Computed values

PBEsol gives AgCu2GaTe4 in Amm2 an electronic density of states near the Fermi level (within about 0.4 eV) of 0.472 states/eV per atom and a relative energy vs. I-42m ordering of 5.083 meV atom⁻¹.

r2SCAN-L gives SrY2S3 in P-3m1 (P-3m1 order with 17% unlike pairs) an electronic density of states near the Fermi level (within about 0.4 eV) of 0.345 states/eV per atom.

HISS+SOC predicts that Ti2PtSiGe in I4/m has an electronic density of states near the Fermi level (within about 0.4 eV) of 0.389 states/eV per atom.

r2SCAN+D3(BJ) gives monoclinic MoTe2 (+2.25% shear strain between [001] and [010]) an electronic density of states near the Fermi level (within about 0.4 eV) of 0.304 states/eV per atom, a strain energy of 1.011 meV atom⁻¹ and a stress in shear of 0.559 GPa.